Computed values

r2SCAN molecular dynamics gives the recoil ejection of H2O from the surface of rearranged form of bare monoclinic HfO2(001), then modified (added HCl: 11.4 per nm²) (kick along the outward normal to the group H2O as a whole, which has 1 O-Hf bond to the surface and whose O lies 2.31 Å below the highest atom, 1.06 nm² cell at 0 K) (remark: not checked against measurements) an estimated final outward KE of escaped H$_2$O following a recoil of 1.895 eV of 0.12 eV and an estimated final outward KE of escaped H$_2$O following a recoil of 2.841 eV of 1.01 eV.